{"compound": "H₂O₂ adsorbed on hydroxylated monoclinic HfO₂(1̄11), with 2.3 terminal OH, 2.3 bridging OH and 2.3 H₂O per nm²", "system": "molecular adsorption, coverage 0.76 nm⁻²", "method": "r²SCAN+rVV10", "surface preparation energy (distortion to the adsorption geometry) [eV]": 0.51, "molecular deformation energy on adsorption [eV]": 0.18, "interaction energy of the deformed adsorbate and surface [eV]": -2.13, "non-local van der Waals contribution to the adsorption energy [eV]": -0.21, "change in vibrational zero-point energy (ZPE) due to adsorption [eV]": 0.07, "highest harmonic vibrational frequency of the adsorbate [1/cm]": 3139}
{"compound": "AsH3 adsorbed on Si(100)-(2×1), with one NH2 and one H on each dimer, and every NH2 on the same side of the row", "system": "coverage 0.85 per nm², intact", "method": "r²SCAN+rVV10", "surface preparation energy (distortion to the adsorption geometry) [eV]": 0.01, "molecular deformation energy on adsorption [eV]": 0.00, "interaction energy of the deformed adsorbate and surface [eV]": -0.21, "non-local van der Waals contribution to the adsorption energy [eV]": -0.14, "change in vibrational zero-point energy (ZPE) due to adsorption [eV]": 0.04, "highest harmonic vibrational frequency of the adsorbate [1/cm]": 2204}
{"compound": "SF₆ adsorbed on a freestanding graphene sheet", "system": "molecular adsorption, coverage 0.77 nm⁻²", "method": "r²SCAN+rVV10", "surface preparation energy (distortion to the adsorption geometry) [eV]": 0.00, "molecular deformation energy on adsorption [eV]": 0.00, "interaction energy of the deformed adsorbate and surface [eV]": -0.25, "non-local van der Waals contribution to the adsorption energy [eV]": -0.18}
{"compound": "CH3I adsorbed on hydroxylated α-Al2O3(0001), with 15.3 bridging OH per nm²", "system": "coverage 0.73 per nm², intact", "method": "r²SCAN+rVV10", "surface preparation energy (distortion to the adsorption geometry) [eV]": 0.02, "molecular deformation energy on adsorption [eV]": 0.01, "interaction energy of the deformed adsorbate and surface [eV]": -0.48, "non-local van der Waals contribution to the adsorption energy [eV]": -0.19, "change in vibrational zero-point energy (ZPE) due to adsorption [eV]": 0.01, "highest harmonic vibrational frequency of the adsorbate [1/cm]": 3187}
{"compound": "CHF₃ adsorbed on OH-terminated amorphous SiO₂ (4.1 OH nm⁻²)", "system": "molecular adsorption, coverage 0.69 nm⁻²", "method": "r²SCAN+rVV10", "remark": "one small patch, and a learned potential made the glass; the surface is metastable, as it has a lower form", "surface preparation energy (distortion to the adsorption geometry) [eV]": 0.02, "molecular deformation energy on adsorption [eV]": 0.00, "interaction energy of the deformed adsorbate and surface [eV]": -0.44, "non-local van der Waals contribution to the adsorption energy [eV]": -0.23, "change in vibrational zero-point energy (ZPE) due to adsorption [eV]": 0.01, "highest harmonic vibrational frequency of the adsorbate [1/cm]": 3112}
{"compound": "SiH₃ on clean Ru(0001)", "system": "molecular adsorption, coverage 0.99 nm⁻²", "method": "r²SCAN+rVV10", "remark": "at best metastable, as a reacted form is lower in r2SCAN+rVV10", "surface preparation energy (distortion to the adsorption geometry) [eV]": 0.22, "molecular deformation energy on adsorption [eV]": 1.47, "interaction energy of the deformed adsorbate and surface [eV]": -5.44, "non-local van der Waals contribution to the adsorption energy [eV]": -0.30, "change in vibrational zero-point energy (ZPE) due to adsorption [eV]": -0.07, "highest harmonic vibrational frequency of the adsorbate [1/cm]": 1557}
{"compound": "HNMe2 adsorbed on bare Cu(111)", "system": "coverage 1.14 per nm², intact", "method": "r²SCAN+rVV10", "surface preparation energy (distortion to the adsorption geometry) [eV]": 0.09, "molecular deformation energy on adsorption [eV]": 0.02, "interaction energy of the deformed adsorbate and surface [eV]": -1.17, "non-local van der Waals contribution to the adsorption energy [eV]": -0.33}
{"compound": "HBr adsorption complex on an isolated two-dimensional MoS₂ single layer", "system": "molecular adsorption, coverage 0.72 nm⁻²", "method": "r²SCAN+rVV10", "surface preparation energy (distortion to the adsorption geometry) [eV]": 0.00, "molecular deformation energy on adsorption [eV]": 0.00, "interaction energy of the deformed adsorbate and surface [eV]": -0.17, "non-local van der Waals contribution to the adsorption energy [eV]": -0.11, "change in vibrational zero-point energy (ZPE) due to adsorption [eV]": 0.02, "highest harmonic vibrational frequency of the adsorbate [1/cm]": 2487}
{"compound": "SiMe3Cl adsorbed on Ge(100)-(2×1), with one OH and one H on each dimer, and every OH on the same side of the row", "system": "coverage 0.78 per nm², intact", "method": "r²SCAN+rVV10", "remark": "at best metastable, as a reacted form is lower in r2SCAN+rVV10", "surface preparation energy (distortion to the adsorption geometry) [eV]": 0.08, "molecular deformation energy on adsorption [eV]": 0.02, "interaction energy of the deformed adsorbate and surface [eV]": -0.63, "non-local van der Waals contribution to the adsorption energy [eV]": -0.32}
{"compound": "pyridine adsorbed on β-Si3N4(0001) with 6.0 NH2 and 6.0 NH per nm²", "system": "molecular adsorption, coverage 0.67 nm⁻²", "method": "r²SCAN+rVV10", "surface preparation energy (distortion to the adsorption geometry) [eV]": 0.04, "molecular deformation energy on adsorption [eV]": 0.00, "interaction energy of the deformed adsorbate and surface [eV]": -0.46, "non-local van der Waals contribution to the adsorption energy [eV]": -0.25}
{"compound": "WCl5 adsorbed on TiN(111), with a full layer of O in the places of the next N", "system": "coverage 1.08 per nm², intact", "method": "r²SCAN+rVV10", "remark": "an idealized termination; at best metastable, as a reacted form is lower in r2SCAN+rVV10", "surface preparation energy (distortion to the adsorption geometry) [eV]": 0.00, "molecular deformation energy on adsorption [eV]": 0.00, "interaction energy of the deformed adsorbate and surface [eV]": -0.50, "non-local van der Waals contribution to the adsorption energy [eV]": -0.41, "change in vibrational zero-point energy (ZPE) due to adsorption [eV]": 0.01, "highest harmonic vibrational frequency of the adsorbate [1/cm]": 417}
{"compound": "NbCl₅ on clean W(110)", "system": "molecular adsorption, coverage 0.88 nm⁻²", "method": "r²SCAN+rVV10", "remark": "at best metastable, as a reacted form is lower in r2SCAN+rVV10", "surface preparation energy (distortion to the adsorption geometry) [eV]": 0.42, "molecular deformation energy on adsorption [eV]": 3.14, "interaction energy of the deformed adsorbate and surface [eV]": -8.45, "non-local van der Waals contribution to the adsorption energy [eV]": -0.91, "change in vibrational zero-point energy (ZPE) due to adsorption [eV]": 0.00, "highest harmonic vibrational frequency of the adsorbate [1/cm]": 338}
{"compound": "H₂O adsorbed on hydroxylated bixbyite Y₂O₃(111) with 3.1 × 10¹⁴ bridging OH per cm²", "system": "molecular adsorption, coverage 0.52 nm⁻²", "method": "r²SCAN+rVV10", "remark": "at best metastable, as a reacted form is lower in r2SCAN+rVV10; a bond of the surface opens", "surface preparation energy (distortion to the adsorption geometry) [eV]": 0.26, "molecular deformation energy on adsorption [eV]": 0.10, "interaction energy of the deformed adsorbate and surface [eV]": -1.43, "non-local van der Waals contribution to the adsorption energy [eV]": -0.10, "change in vibrational zero-point energy (ZPE) due to adsorption [eV]": 0.09, "highest harmonic vibrational frequency of the adsorbate [1/cm]": 3794}
{"compound": "CH₂ on clean Ir(111)", "system": "molecular adsorption, coverage 0.98 nm⁻²", "method": "r²SCAN+rVV10", "remark": "at best metastable, as a reacted form is lower in r2SCAN+rVV10", "surface preparation energy (distortion to the adsorption geometry) [eV]": 0.19, "molecular deformation energy on adsorption [eV]": 0.23, "interaction energy of the deformed adsorbate and surface [eV]": -4.68, "non-local van der Waals contribution to the adsorption energy [eV]": -0.18, "change in vibrational zero-point energy (ZPE) due to adsorption [eV]": 0.19, "highest harmonic vibrational frequency of the adsorbate [1/cm]": 3054}
{"compound": "XeF₂ adsorbed on Si₀.₅Ge₀.₅(100) with OH on the Si and H on the Ge of each dimer, on alternate sides of the row", "system": "molecular adsorption, coverage 0.82 nm⁻²", "method": "r²SCAN+rVV10", "remark": "one random arrangement of the alloy; at best metastable, as a reacted form is lower in r2SCAN+rVV10", "surface preparation energy (distortion to the adsorption geometry) [eV]": 0.05, "molecular deformation energy on adsorption [eV]": 0.01, "interaction energy of the deformed adsorbate and surface [eV]": -0.50, "non-local van der Waals contribution to the adsorption energy [eV]": -0.17, "change in vibrational zero-point energy (ZPE) due to adsorption [eV]": 0.01, "highest harmonic vibrational frequency of the adsorbate [1/cm]": 541}
{"compound": "HCOOH adsorbed on chlorinated rutile TiO2(110), with 2.6 terminal Cl and 2.6 bridging Cl per nm²", "system": "coverage 0.87 per nm², intact", "method": "r²SCAN+rVV10", "surface preparation energy (distortion to the adsorption geometry) [eV]": 0.43, "molecular deformation energy on adsorption [eV]": 0.19, "interaction energy of the deformed adsorbate and surface [eV]": -2.12, "non-local van der Waals contribution to the adsorption energy [eV]": -0.29, "change in vibrational zero-point energy (ZPE) due to adsorption [eV]": 0.05, "highest harmonic vibrational frequency of the adsorbate [1/cm]": 3103}